Simulation summary

When Si-site As at the commensurate MoSi2(110)/TaN(0001) heterointerface, with tetragonal MoSi2 and N-terminated TaN of WC type (0.71 nm² of interface per solute atom, surface cell ratio 4:9, relative rotation 0.1°, residual TaN strain 2.8% / 2.5%) is calculated with r2SCAN (remark: not checked against measurements; an idealized interface, with no sites tried inside the TaN), the energy change on moving the solute from a substitutional site in bulk MoSi2 to the most stable segregation site is -0.78 eV. We ran r2SCAN on Al replacing Mo at the (114)[1-10] STGB in C11b MoSi2 (replacing Mo at the most compressed boundary site, coverage of one solute atom per 0.81 nm²) (remark: not checked against measurements) and found that its energy change on moving the solute from a substitutional site in bulk MoSi2 to the segregation site is -0.39 eV. We ran PBEsol on tetragonal MoSi2(110) ∥ α-quartz SiO2(0001) (O-terminated) coincidence interface with Cl on an Mo site (1.59 nm² of interface per solute atom, surface cell ratio 9:7, relative rotation 19°, residual SiO2 strain 4.4% / 4%) (remark: not checked against measurements; an idealized interface, with no sites tried inside the SiO2; the partner has distorted; a lower, rearranged form isn't counted; the solute relaxes over 1 Å off that site) and found that its energy change on moving the solute from a substitutional site in bulk MoSi2 to the most stable segregation site is -6.75 eV. We ran r2SCAN on S substituting for Si at the coincidence interface of tetragonal MoSi2(110) with Ru(0001) (substitutional solute, most open Si site, 1.24 nm² of interface per solute atom, 7:19 commensurate surface cells, in-plane rotation 4.2°, ruthenium strained 1.6% and 1.3%) (remark: not checked against measurements; an idealized interface, with no sites tried inside the Ru) and found that its energy change on moving the solute from a substitutional site in bulk MoSi2 to the segregation site is -0.56 eV.